Formula; Space group; Method; Result
RhIrPt; P3m1; r2SCAN meta-GGA; "field gradient Vzz (Rh) 0.37 ×10²¹ V/m²; field gradient Vzz (Ir) 4.51 ×10²¹ V/m²; field gradient's asymmetry (Ir) 0.00; quadrupole coupling size (Ir) 89.0 MHz; highest NQR line (Ir) 44.5 MHz"
NaY2OsO6; P2_1/c; r2SCAN meta-GGA; "field gradient Vzz (Os) -5.48 ×10²¹ V/m²; field gradient's asymmetry (Os) 0.92; quadrupole coupling size (Os) 114 MHz; highest NQR line (Os) 64.5 MHz"
Ru5PtAl6; Immm; r2SCAN meta-GGA; "field gradient Vzz (Pt) -4.70 ×10²¹ V/m²; field gradient's asymmetry (Pt) 0.87"
CeAu4Zn2; I4/mmm; r2SCAN meta-GGA; "field gradient Vzz (Au) 13.7 ×10²¹ V/m²; field gradient's asymmetry (Au) 0.56; quadrupole coupling size (Au) 181 MHz; highest NQR line (Au) 94.8 MHz"